1. C₄H₄N₆S₂ (C2/c, no. 15), at 8 GPa: r2SCAN+D3(BJ) (remark: without LO-TO splitting) highest Γ-point phonon frequency 3273 1/cm
2. WMoO6, sheet, -1% biaxial strain in its plane: SCAN calculated E_gap 1.4 eV
3. Ti3PtAu2 (P4/mmm), on the lattice of Sc3PtAu2: PBEsol+DMFT long-time d-shell moment in the paramagnet (maximum over sites) 0.842 Bohr magnetons, largest equal-time local magnetic moment of any d shell 1.819 Bohr magnetons, quasiparticle mass enhancement 1.549
4. MgP₂ (Cmce, no. 64): DFT (r2SCAN) cell length a 7.435 Å, b-axis length 8.321 Å, lattice constant c 10.86 Å, mass density 2.558 g cm⁻³, average nearest-neighbor distance ⟨d_NN⟩ 2.350 Å
5. SnO2 (C2/m): evGW0@PBEsol calculated E_gap 3.0 eV; vs expt.: SnO2 (phase not stated): band gap 3.5 eV (before swift heavy ion irradiation)
6. K2PdHg2Cl8 (C2/m): rVV10 transverse wave speed c_T in a polycrystalline solid 1.432 km s⁻¹, Debye temperature Θ_D from the average sound velocity 160.5 K
7. BaScRhO₆ (P312, no. 149): DFT (LDA) magnetization M 0.0 μ_B/atom
8. Cs₂NaFeI₆ (P3̄m1, no. 164): MN15-L largest atomic spin magnetic moment 3.949 Bohr magnetons